{"formula": "CsLa2BiO6", "sg": "F-43m, No. 216", "xc": "HSE06 hybrid DFT", "calculated Eg [eV]": 3.89}
{"formula": "CsCuCl2", "sg": "I4/mcm, No. 140", "xc": "r2SCAN meta-GGA", "mean atomic volume [Å³ per atom]": 33.1}
{"formula": "Mg3MnH7", "sg": "P6_3/mmc, No. 194", "xc": "r2SCAN meta-GGA", "volumetric mass density [g/cm3]": 2.35, "E_compound − E_competing phases [meV per atom]": -47, "energy of cohesion [eV per atom]": 2.53, "measured": "density 2.3 g/cm³"}
{"formula": "Li7N2Cl", "sg": "P-3m1, No. 164", "xc": "r2SCANh", "calculated minimum vertical gap between the valence and conduction bands [eV]": 2.78, "volumetric mass density [g/cm3]": 1.75, "E_compound − E_competing phases [meV per atom]": 102}